First-principles data

[r2SCAN] Sc2CO (R-3m), (10-14)-oriented surface (remark: on (10−14), N next to Sc, H to C and Sc): kinetic barrier to dissociation of surface-bound NH3 with the r2SCAN meta-GGA = 0.46 eV, r2SCAN saddle-point energy for NH3 dissociation = -0.33 eV
[r2SCAN] YNi4In (P63mc), (10-10)-oriented surface (remark: on (10−10), N next to Y, H to Ni and Y): kinetic barrier to dissociation of surface-bound NH3 with the r2SCAN meta-GGA = 0.70 eV, r2SCAN saddle-point energy for NH3 dissociation = -0.35 eV